Simulation summary

GaAlN₂ (space group Cm), biaxially strained by +2% in the (100) plane; GGA-PBEsol; V/N: 11.2 A^3/atom